When MgMoBr₆ (space group R3̄, rhombohedral) is calculated with GGA-PBEsol (remark: doubtful), the maximum local spin moment is 1.552 μB. We ran r²SCAN on CoSnCl₅F (space group P1, triclinic) and found that its maximum local spin moment is 2.611 μB. When CoBa2I6 (space group C2/m) is calculated with GGA-PBEsol, the maximum local spin moment is 2.254 μB. When Sr₂Mn₂OTe₂F₂ (space group I4/mmm, tetragonal) (uniaxial strain ε = -1% along [110]) is calculated with LDA+U, the maximum local spin moment is 4.475 μB. We ran mBEEF on PrGaSe₂ (space group Pm, monoclinic) and found that its maximum local spin moment is 2.072 μB. We ran LDA on Ba2RuInO6 (space group Fm-3m) (remark: not the ground state) and found that its maximum local spin moment is 1.765 μB. We ran LDA on CdMn2TiO6 (space group R3) and found that its maximum local spin moment is 4.582 μB. We ran HSE on SrVO₂ (space group R3̄m, rhombohedral) (remark: not the ground state) and found that its maximum local spin moment is 2.429 μB. When HgMn₃STe₃ (space group C2, monoclinic) is calculated with PBEsol+U, the maximum local spin moment is 4.486 μB. We ran r²SCAN on Sr₂CrNbO₆ (space group C2/m, monoclinic) (uniaxial strain ε = +1% along [010]) (remark: not the ground state) and found that its maximum local spin moment is 2.484 μB, its E_strain is 0.995 meV atom⁻¹ and its uniaxial stress σ (positive in tension) is 2.608 GPa. When AuMnO₂ (space group C2/m, monoclinic) (in the unit cell of AgMnO₂) is calculated with r²SCAN, the maximum local spin moment is 3.496 μB. When CdNiC₂O₆ (space group R3̄, rhombohedral) (ε_biax = +1% in the (0001) plane) is calculated with r²SCAN, the maximum local spin moment is 1.718 μB, the E_strain is 1.523 meV atom⁻¹ and the average in-plane normal stress (+ tensile, − compressive) is 2.399 GPa. When SrMn2Cl6 (space group P-31m) is calculated with r²SCAN0, the maximum local spin moment is 4.613 μB. We ran HSE on CaInCrF6 (space group P312) (on the lattice of CaInVF6) and found that its maximum local spin moment is 2.592 μB. We ran HSE on Mn2CoAl (space group F-43m) (-1% uniaxial strain along [001]) and found that its maximum local spin moment is 3.750 μB, its E_strain is 0.525 meV atom⁻¹ and its uniaxial stress σ (positive in tension) is -1.250 GPa. When BaSrNi₂O₆ (space group Fm3̄m, cubic) is calculated with TM, the maximum local spin moment is 0.540 μB. We ran MS-PBEl on Ce₆Ga₂ON (space group Fm3̄m, cubic) and found that its maximum local spin moment is 0.625 μB. We ran HSE on Sr₂CoO₂Cl₂ (space group I4/mmm, tetragonal) and found that its maximum local spin moment is 2.643 μB. We ran r²SCAN on NiPtF₆ (space group R3̄, rhombohedral) (ε_biax = -0.75% in the (101̄0) plane) and found that its maximum local spin moment is 1.733 μB, its E_strain is 0.423 meV atom⁻¹ and its average in-plane normal stress (+ tensile, − compressive) is -0.753 GPa. We ran LDA+U+SOC on PdNiF₆ (space group R3̄, rhombohedral) (sheared by +2.25% between the [0001] and [112̄0] axes) and found that its maximum local spin moment is 1.827 μB and its maximum absolute site-resolved orbital moment m_orb is 0.299 μB. We ran HSE on Mg₃Mn₃Se₄Te₂ (space group P3m1, trigonal) (ε_biax = +2% in the (0001) plane) (remark: not the ground state) and found that its maximum local spin moment is 4.625 μB, its E_strain is 5.490 meV atom⁻¹ and its average in-plane normal stress (+ tensile, − compressive) is 1.518 GPa. When DyAg₃Ga₂ (space group P6/mmm, hexagonal) is calculated with HSE, the maximum local spin moment is 4.358 μB. We ran revPBE0 on Li₂CrOBr₅ (space group Cm, monoclinic) (remark: doubtful: it relaxed to a cell whose proportions differ from the given one's by over 8%) and found that its maximum local spin moment is 1.019 μB. When CrTiSi₃C₅ (space group P3m1, trigonal) (ε_biax = -0.5% in the (0001) plane) is calculated with r²SCAN, the maximum local spin moment is 1.925 μB, the E_strain is 0.823 meV atom⁻¹ and the average in-plane normal stress (+ tensile, − compressive) is -2.383 GPa.